Q: What does RPBE give for the H interstitial at the Al-terminated θ-CuAl2(001)–N-terminated WC-type TaN(0001) coincidence interphase boundary (one solute atom per 1.08 nm², matched at 3:15 surface cells, rotated by 15°, TaN strained by 0.1% and -3.7%) (remark: not checked against measurements; an idealized interface, with no sites tried inside the TaN)?
A: The segregation energy from an interstitial site in bulk CuAl2 (negative if bound) (most stable site) is -0.44 eV.